Calculated properties

Calculations on positive charge carriers (holes) in ordered Sr0.5Ca0.5O (space group P4/mmm) with HSE06+SOC yield a 300 K Seebeck coefficient when doped to 1e+18 carriers per cubic centimeter of 665 μV K⁻¹, a 300 K Seebeck coefficient when doped to 1e+19 carriers per cubic centimeter of 469 μV K⁻¹, a 300 K Seebeck coefficient when doped to 1e+20 carriers per cubic centimeter of 287 μV K⁻¹ and a 300 K Seebeck coefficient when doped to 1e+21 carriers per cubic centimeter of 148 μV K⁻¹. With hybrid DFT (HSE06), we obtain for free carriers (electrons) in Ag1 Ho1 Te2 (space group P-421m) a 300 K Seebeck coefficient when doped to 1e+18 carriers per cubic centimeter of -484 μV K⁻¹, a 300 K Seebeck coefficient when doped to 1e+19 carriers per cubic centimeter of -293 μV K⁻¹, a 300 K Seebeck coefficient when doped to 1e+20 carriers per cubic centimeter of -137 μV K⁻¹ and a 300 K Seebeck coefficient when doped to 1e+21 carriers per cubic centimeter of -48 μV K⁻¹. Calculations on positive charge carriers (holes) in Ba2 Hf1 S2 Te2 (space group I4/mmm) with r²SCAN+SOC (remark: The undoped crystal's own electrons and holes change the coefficient by 10 μV/K or more up to 10¹⁸ per cm³ at 300 K, up to 10¹⁹ at 600 K and up to 10²⁰ at 900 K, and the second set's often at heavier doping and lower temperature too. Those values, of which some even have their sign reversed, hang on the gap, and on giving electrons and holes the same relaxation time. r2SCAN usually makes a gap too narrow. HSE06 gives these bands a gap of 0.56 eV) yield a 300 K Seebeck coefficient when doped to 1e+18 carriers per cubic centimeter of 365 μV K⁻¹, a 300 K Seebeck coefficient when doped to 1e+19 carriers per cubic centimeter of 200 μV K⁻¹, a 300 K Seebeck coefficient when doped to 1e+20 carriers per cubic centimeter of 85 μV K⁻¹ and a 300 K Seebeck coefficient when doped to 1e+21 carriers per cubic centimeter of 30 μV K⁻¹. With HSE06+SOC, we obtain for positive charge carriers (holes) in monoclinic AgSbS2 (space group C2/c) a 300 K Seebeck coefficient when doped to 1e+18 carriers per cubic centimeter of 663 μV K⁻¹, a 300 K Seebeck coefficient when doped to 1e+19 carriers per cubic centimeter of 465 μV K⁻¹, a 300 K Seebeck coefficient when doped to 1e+20 carriers per cubic centimeter of 274 μV K⁻¹ and a 300 K Seebeck coefficient when doped to 1e+21 carriers per cubic centimeter of 105 μV K⁻¹. Calculations on free carriers (electrons) in ordered Sr0.25Ca0.75Te (space group Cmmm) with r²SCAN+SOC yield a 300 K Seebeck coefficient when doped to 1e+18 carriers per cubic centimeter of -487 μV K⁻¹, a 300 K Seebeck coefficient when doped to 1e+19 carriers per cubic centimeter of -291 μV K⁻¹, a 300 K Seebeck coefficient when doped to 1e+20 carriers per cubic centimeter of -118 μV K⁻¹ and a 300 K Seebeck coefficient when doped to 1e+21 carriers per cubic centimeter of -30 μV K⁻¹. Calculations on free carriers (electrons) in Sr2LuNbO6 double perovskite with HSE06+SOC yield a 300 K Seebeck coefficient when doped to 1e+18 carriers per cubic centimeter of -513 μV K⁻¹, a 300 K Seebeck coefficient when doped to 1e+19 carriers per cubic centimeter of -322 μV K⁻¹, a 300 K Seebeck coefficient when doped to 1e+20 carriers per cubic centimeter of -184 μV K⁻¹ and a 300 K Seebeck coefficient when doped to 1e+21 carriers per cubic centimeter of -98 μV K⁻¹. With HSE06+SOC, we obtain for electrons in AlF3 (space group P4/mbm) a 300 K Seebeck coefficient when doped to 1e+18 carriers per cubic centimeter of -422 μV K⁻¹, a 300 K Seebeck coefficient when doped to 1e+19 carriers per cubic centimeter of -228 μV K⁻¹ and a 300 K Seebeck coefficient when doped to 1e+20 carriers per cubic centimeter of -71 μV K⁻¹. With r²SCAN+SOC, we obtain for free carriers (electrons) in In1 Pb8 Rb5 (space group R-3m) (remark: The undoped crystal's own electrons and holes change the coefficient by 10 μV/K or more up to 10¹⁹ per cm³ at 600 K and up to 10²⁰ at 900 K, and the second set's often at heavier doping and lower temperature too. Those values, of which some even have their sign reversed, hang on the gap, and on giving electrons and holes the same relaxation time. r2SCAN usually makes a gap too narrow. HSE06 gives these bands a gap of 0.51 eV) a 300 K Seebeck coefficient when doped to 1e+18 carriers per cubic centimeter of -506 μV K⁻¹, a 300 K Seebeck coefficient when doped to 1e+19 carriers per cubic centimeter of -314 μV K⁻¹, a 300 K Seebeck coefficient when doped to 1e+20 carriers per cubic centimeter of -153 μV K⁻¹ and a 300 K Seebeck coefficient when doped to 1e+21 carriers per cubic centimeter of -29 μV K⁻¹. With r²SCAN+SOC, we obtain for free carriers (electrons) in Nd4 O4 Se3 (space group Amm2) a 300 K Seebeck coefficient when doped to 1e+18 carriers per cubic centimeter of -468 μV K⁻¹, a 300 K Seebeck coefficient when doped to 1e+19 carriers per cubic centimeter of -276 μV K⁻¹, a 300 K Seebeck coefficient when doped to 1e+20 carriers per cubic centimeter of -126 μV K⁻¹ and a 300 K Seebeck coefficient when doped to 1e+21 carriers per cubic centimeter of -37 μV K⁻¹. With HSE06+SOC, we obtain for free carriers (electrons) in B6 H6 K2 (space group Fm-3m) a 300 K Seebeck coefficient when doped to 1e+18 carriers per cubic centimeter of -602 μV K⁻¹, a 300 K Seebeck coefficient when doped to 1e+19 carriers per cubic centimeter of -404 μV K⁻¹, a 300 K Seebeck coefficient when doped to 1e+20 carriers per cubic centimeter of -216 μV K⁻¹ and a 300 K Seebeck coefficient when doped to 1e+21 carriers per cubic centimeter of -93 μV K⁻¹. Calculations on positive charge carriers (holes) in Ge1 Ir2 Se5 (space group P2/m) with r²SCAN+SOC (remark: The undoped crystal's own electrons and holes change the coefficient by 10 μV/K or more up to 10¹⁸ per cm³ at 600 K and up to 10¹⁹ at 900 K, and the second set's often at heavier doping and lower temperature too. Those values, of which some even have their sign reversed, hang on the gap, and on giving electrons and holes the same relaxation time. r2SCAN usually makes a gap too narrow. HSE06 gives these bands a gap of 1.30 eV) yield a 300 K Seebeck coefficient when doped to 1e+18 carriers per cubic centimeter of 684 μV K⁻¹, a 300 K Seebeck coefficient when doped to 1e+19 carriers per cubic centimeter of 486 μV K⁻¹, a 300 K Seebeck coefficient when doped to 1e+20 carriers per cubic centimeter of 289 μV K⁻¹ and a 300 K Seebeck coefficient when doped to 1e+21 carriers per cubic centimeter of 101 μV K⁻¹. Calculations on positive charge carriers (holes) in Ag1 La1 O4 Ti1 (space group P4/nmm) with r²SCAN+SOC yield a 300 K Seebeck coefficient when doped to 1e+18 carriers per cubic centimeter of 667 μV K⁻¹, a 300 K Seebeck coefficient when doped to 1e+19 carriers per cubic centimeter of 468 μV K⁻¹, a 300 K Seebeck coefficient when doped to 1e+20 carriers per cubic centimeter of 270 μV K⁻¹ and a 300 K Seebeck coefficient when doped to 1e+21 carriers per cubic centimeter of 83 μV K⁻¹.